First-principles data

* Cu (copper) (space group Fm-3m), brittle cleavage along a (111) sheet of Cr solutes occupying Cu lattice sites, 1 Cr per 4 primitive in-plane unit cells (planar density 4.52 × 10¹⁴ cm⁻²), electrically neutral cell, fracture plane between layers initially 2.06 Å apart: PBEsol on rescaled r²SCAN geometries (remark: not checked against measurements) change in rigid work of separation per Cr atom relative to the pure crystal 0.11 eV, σ_max of the rigid traction–separation curve (estimated at the r²SCAN peak position) 24.1 GPa, peak traction change Δσ_max/σ_max,0 relative to the pure crystal (estimated at the r²SCAN peak opening) 1.7 %
* aqueous cleavage of the B-N bond of B(OH)2-NHB(NH2)2 (a cluster model of boron nitride) by H3PO4, explicit solvation by 3 further H2O, 1 mol dm⁻³ etchant, by an associative mechanism: PBE0-D3(BJ)/SMD//B3LYP-D4 (remark: this method missed its lab check) complexation free energy at 25 °C (reactant complex minus separated reactants) -3.1 kJ/mol, relative Gibbs energy of TS1 (B-O formation, 25 °C, separated reactants taken as zero) 36.8 kJ/mol, Gibbs free energy of the first intermediate (adduct) relative to the separated reactants at 25 °C 17.9 kJ/mol, G_rel of the 2nd TS (H transfer, 25 °C, reference: reactants at infinite separation) 20.8 kJ/mol, Gibbs free energy of the second intermediate (adduct) relative to the separated reactants at 25 °C -4.4 kJ/mol, ΔG(separated reactants → B-N cleavage TS3) at 25 °C 17.2 kJ/mol